YScCCl2 (R3m)
functional: r2SCAN+rVV10
volume: 20 Å³ per atom

LiCaH3 (Pm-3m)
functional: r2SCAN meta-GGA
volume: 9 Å³ per atom